crystal, symmetry, theory, result
Sc2RhAg, P4/mmm, r²SCAN, main component V_zz of the EFG tensor at Ag 0.60 ×10²¹ V/m²; Ag-site field-gradient asymmetry parameter 0.00
KSb₄F₁₃, I4/m, r²SCAN+rVV10, main component V_zz of the EFG tensor at K -1.05 ×10²¹ V/m²; K-site field-gradient asymmetry parameter 0.00; absolute value of eQV_zz/h at the potassium nucleus 1.53 MHz; highest NQR transition frequency for K 0.763 MHz; main component V_zz of the EFG tensor at Sb -37.2 ×10²¹ V/m²; Sb-site field-gradient asymmetry parameter 0.14
Sc3P2Te, P63/mmc, r²SCAN, main component V_zz of the EFG tensor at P 0.57 ×10²¹ V/m²; P-site field-gradient asymmetry parameter 0.00; main component V_zz of the EFG tensor at Te 4.94 ×10²¹ V/m²; Te-site field-gradient asymmetry parameter 0.00
Ba₂HIO₆, Cm, r²SCAN, main component V_zz of the EFG tensor at Ba 6.89 ×10²¹ V/m²; Ba-site field-gradient asymmetry parameter 0.27; absolute value of eQV_zz/h at the barium nucleus 39.3 MHz; highest NQR transition frequency for Ba 19.9 MHz; main component V_zz of the EFG tensor at H 3.94 ×10²¹ V/m²; H-site field-gradient asymmetry parameter 0.03
C₂₄H₃₂Cl₂N₈O₂Pt, P1̄, r²SCAN+rVV10, main component V_zz of the EFG tensor at O 17.7 ×10²¹ V/m²; O-site field-gradient asymmetry parameter 0.60; absolute value of eQV_zz/h at the oxygen nucleus 10.9 MHz; highest NQR transition frequency for O 3.09 MHz; main component V_zz of the EFG tensor at Cl 20.6 ×10²¹ V/m²; Cl-site field-gradient asymmetry parameter 0.15
KSO2Br, Pmmn, r²SCAN+rVV10, main component V_zz of the EFG tensor at K 1.10 ×10²¹ V/m²; K-site field-gradient asymmetry parameter 0.33; absolute value of eQV_zz/h at the potassium nucleus 1.60 MHz; highest NQR transition frequency for K 0.816 MHz; main component V_zz of the EFG tensor at S -17.4 ×10²¹ V/m²; S-site field-gradient asymmetry parameter 0.53
Zn₃Ba₂Si, Fmmm, r²SCAN, main component V_zz of the EFG tensor at Si -0.53 ×10²¹ V/m²; Si-site field-gradient asymmetry parameter 0.86
CaMnS₂O₈, C2/m, r²SCAN+U, main component V_zz of the EFG tensor at Ca -2.84 ×10²¹ V/m²; Ca-site field-gradient asymmetry parameter 0.66; absolute value of eQV_zz/h at the calcium nucleus 2.80 MHz; highest NQR transition frequency for Ca 0.573 MHz; main component V_zz of the EFG tensor at Mn -3.39 ×10²¹ V/m²; Mn-site field-gradient asymmetry parameter 0.38